Q: What does OFR2 give for orthorhombic Mg2BaO3 [Immm] (remark: doubtful: it includes the strain energy of another functional's geometry)?
A: The E_f is -2.70 eV atom⁻¹.

Q: What does DFT (LDA) give for a F atom occupying an O lattice site (site 1 of 2) in tetragonal Sn2MoO6 [P4_2/mnm] (1 out of 24) (remark: doubtful: the moment doesn't fit the electron count, so bands are partly filled on this k-mesh)?
A: The total magnetic moment per cell is 6.525 μ_B and the maximum spin magnetic moment on a single atom is 1.962 μ_B.

Q: What does SOGGA give for the (100) facet of orthorhombic Ga2In3As3Sb2 [Imm2] (t_film = 4.3 Å) (remark: doubtful: it includes the strain energy of another functional's geometry)?
A: The surface energy σ is 0.44 J/m^2.

Q: What does vdW-DF-cx give for a vanadium atom occupying a Mo lattice site (next to 6 Se) in trigonal Mo3NbSe4Te4 [P3m1] (1 out of 9)?
A: The N(E) within ~0.4 eV of EF is 0.442 states/eV per atom.